DFT results

Within GGA-PBE, Hf2ZnCaO6 in P4/mmm is found to have a formation energy per atom of -2.71 eV/atom.

Fe2CoPt in Amm2 was studied in GGA-PBE, where its formation energy per atom equals -0.09 eV/atom.